DFT results

According to DFT-r2SCAN, Hf2V3Cu in R-3m (on the lattice of Hf2V3Pt) has an average nearest-neighbour interatomic distance of 2.702 Å and an average nearest-neighbor distance at the 12-coordinate Cu site of 2.805 Å.
At the r2SCAN+D3(BJ) level, La4AsPCl4 in C2/m shows a lowest optical phonon frequency at Γ (imaginary shown as negative) of 76.73 cm-1.